Calculated properties

HfTi2SnC4 in P3m1 was studied in PET-OMat-S (machine-learned potential), where its bulk modulus B0 equals 145 GPa.

Ru5Ag3 in Amm2 was studied in PBEsol, where its bulk modulus B0 equals 194 GPa.

Within HSE06, trigonal In2AgNiPd in P3m1 is found to have a bulk modulus B0 of 103 GPa.

ZrAuIn in P63mc was studied in PET-OMAD-S (machine-learned potential), where its bulk modulus B0 equals 102 GPa.

hexagonal HfBaAs2 in P6_3/mmc was studied in PET-OMat-S (machine-learned potential), where its bulk modulus B0 equals 64 GPa.

orthorhombic CdAg2GeSe2Te2 in Fmm2 was studied in MACE-MPA-0 (machine-learned potential), where its bulk modulus B0 equals 37 GPa.

Within PET-OMAD-S (machine-learned potential), tetragonal CdAs2 in I4_122 is found to have a bulk modulus B0 of 41 GPa.

monoclinic GaIn3BNP4 in Cm was studied in PET-OMAD-S (machine-learned potential), where its bulk modulus B0 equals 86 GPa.

tetragonal Al2Ni5La in I4/mmm was studied in PBEsol, where its bulk modulus B0 equals 132 GPa.

ZrAuZn4 in P6/mmm was studied in HSE06, where its bulk modulus B0 equals 106 GPa.

Within MACE-MPA-0 (machine-learned potential), YZr2B6 in P6/mmm is found to have a bulk modulus B0 of 231 GPa.

Within rVV10, tetragonal Ni5PTe2 in I4/mmm is found to have a bulk modulus B0 of 47 GPa.

Within LDA, rhombohedral BiKSTe in R3m is found to have a bulk modulus B0 of 37 GPa.

Within PBEsol, hexagonal SnTa4C2As in P-6m2 is found to have a bulk modulus B0 of 205 GPa.

Within PBEsol, orthorhombic MoW2Nb2Ta in Amm2 is found to have a bulk modulus B0 of 247 GPa.

HfNb3P2 in I4mm was studied in PET-OMAD-S (machine-learned potential), where its bulk modulus B0 equals 182 GPa.

Within PBEsol, monoclinic Au4Te2SeS in Cm is found to have a bulk modulus B0 of 49 GPa.

monoclinic K2H2Te in C2/c was studied in PBEsol, where its bulk modulus B0 equals 15 GPa.

KRb3BeP2 in R3m was studied in PET-OMat-S (machine-learned potential), where its bulk modulus B0 equals 15 GPa.

Within PET-MAD-S 1.6 (machine-learned potential), La4CSeS2 in P2/m is found to have a bulk modulus B0 of 71 GPa.

Within PBEsol, Ni3InSn2 in P6/mmm is found to have a bulk modulus B0 of 128 GPa.

Within HSE06, rhombohedral Co3WSi4 in R3 is found to have a bulk modulus B0 of 218 GPa.

Within MACE-MPA-0 (machine-learned potential), Ba3PbZr2O9 in P-3m1 is found to have a bulk modulus B0 of 132 GPa.

Within PBEsol, tetragonal Ni2CoGe3 in P4/mmm is found to have a bulk modulus B0 of 159 GPa.